First-principles data

At the r²SCAN+rVV10 with HSE06 band edges level, a film of orthorhombic GdAlO3(100) on SiO2(110) [I-42d] (remark: 4f levels left out) shows a valence band offset Ev(GdAlO3) − Ev(SiO2) of 1.42 eV and a conduction band offset Ec(GdAlO3) − Ec(SiO2) of 0.43 eV.

At the HSE06 with spin–orbit coupling level, the InAs/GaSb interface, pseudomorphic on In0.9375Al0.0625As(001) shows a conduction band offset Ec(GaSb) − Ec(InAs) of 0.934 eV, a valence band offset Ev(InAs) − Ev(GaSb) of -0.599 eV, a calculated band gap Eg of InAs of 0.303 eV and a calculated band gap Eg of GaSb of 0.638 eV. Experiment gives the interface of GaSb with InAs a valence band offset of 0.5 eV (GaSb's edge is the higher). Experiment gives the interface of InAs with GaSb a conduction band offset of 0.88 eV (GaSb's edge is the higher, 300 K).

According to r²SCAN+rVV10, a film of CuPd(110) on SrMoO3(110) has an ideal work of separation (W_sep) of 1.76 J/m^2, an interfacial work of adhesion (bounded above by 2γ of the metal) of 1.76 J/m^2, an equilibrium contact angle of 96 ° and an interfacial distance of 1.93 Å.

According to dielectric-dependent PBE0, amorphous La0.8P0.2O1.7 on 4H-SiC (remark: a learned potential made the glass) has a calculated gate dielectric bandgap of 5.873 eV.

At the r²SCAN+rVV10 level, Cmcm LaRh(010) on Pmn21 AgCu2PS4(010) shows a minimum interfacial distance of 2.38 Å and a dipole-induced potential shift at the interface of -1.98 eV.

According to r²SCAN with hybrid band edges, the a-B0.8Y0.2O1.5/GaN heterojunction (remark: a learned potential made the glass) has a valence band discontinuity (barrier for holes) of 1.48 eV.

At the HSE06 with spin–orbit coupling level, the CdTe/InSb interface, pseudomorphic on InSb(110) shows a valence band offset Ev(CdTe) − Ev(InSb) of -0.709 eV, a calculated band gap Eg of CdTe of 1.267 eV and a calculated band gap Eg of InSb of 0.077 eV. Measurements on the interface of InSb with CdTe find a valence band offset of 0.87 eV (InSb's edge is the higher).

At the r²SCAN+rVV10 with HSE06 band edges level, orthorhombic Ti9Se2(100) deposited on cubic Dy2O3(110) (remark: this method failed a lab check: a barrier's change between two metals on one substrate; 4f levels left out) shows an n-SBH of 1.07 eV and a p-SBH of 4.42 eV.